compound	space group	case	theory	remark	result
GaN (gallium nitride)	-	complex formed by gallium-site iron and nitrogen-site oxygen (FeGa–ON), charge 0, spin 2, about Cs symmetry, nucleus: N with 3 Ga at 1.90 to 1.92 Å and 1 Fe at 2.07 Å, 2.07 Å from the atom with the most spin	DD-PBE0 on HSE06 geometries	-	isotropic ¹⁴N hyperfine coupling a 3.24 MHz; axial ¹⁴N hyperfine coupling b (A∥ = a + 2b) 0.63 MHz; quadrupole coupling eQVzz/h of ¹⁴N -1.07 MHz; net spin on the atom (in its Voronoi cell) 0.054 electrons
h-boron nitride	-	complex formed by a boron antisite on the nitrogen site and boron-site silicon (BN–SiB), at the measured lattice, charge 0, spin 1/2, about Cs symmetry, nucleus: N with 3 B at 1.43 to 1.46 Å, 2.54 Å from the atom with the most spin, mean of 2 alike	PBEsol on HSE06 geometries	-	isotropic ¹⁴N hyperfine coupling a 1.60 MHz; axial ¹⁴N hyperfine coupling b (A∥ = a + 2b) 1.40 MHz; net spin on the atom (in its Voronoi cell) 0.026 electrons
AlN (aluminum nitride)	-	aluminum-site chromium (CrAl), charge -1, spin 2, about C3v symmetry, nucleus: N with 3 Al at 1.86 Å and 1 Cr at 2.03 Å, 2.03 Å from the atom with the most spin	HSE06	-	isotropic ¹⁴N hyperfine coupling a -2.25 MHz; axial ¹⁴N hyperfine coupling b (A∥ = a + 2b) -0.42 MHz; quadrupole coupling eQVzz/h of ¹⁴N 0.21 MHz; field-gradient asymmetry η 0.00; net spin on the atom (in its Voronoi cell) 0.038 electrons; net s spin on the atom (in its PAW sphere) -0.003 electrons
beta-silicon nitride	-	silicon-site osmium (OsSi), charge -1, spin 1/2, about Cs symmetry, nucleus: N with 2 Si at 1.66 to 1.68 Å and 1 Os at 2.01 Å, 2.01 Å from the atom with the most spin, mean of 2 alike	r2SCAN on HSE06 geometries	in a test radical the isotropic part was over 25% off the all-electron value	isotropic ¹⁴N hyperfine coupling a 4.30 MHz; axial ¹⁴N hyperfine coupling b (A∥ = a + 2b) 3.62 MHz
α-alumina	R3̄c, no. 167	complex formed by oxygen-site nitrogen and a copper interstitial (N_{O}–Cuᵢ), charge +1, spin 1/2, about C1 symmetry, nucleus: N with 4 Al at 1.88 to 2.00 Å and 1 Cu at 1.90 Å, part of the defect, 1.9 Å from the atom with the most spin	PBEsol on HSE06 geometries	-	isotropic ¹⁴N hyperfine coupling a 10.3 MHz; axial ¹⁴N hyperfine coupling b (A∥ = a + 2b) 10.9 MHz; quadrupole coupling eQVzz/h of ¹⁴N 2.31 MHz; net spin on the atom (in its Voronoi cell) 0.210 electrons